Ni (Fm-3m); revPBE; bulk modulus K 182 GPa; vs experimental value: bulk modulus = 190 GPa (polycrystal, 300 K)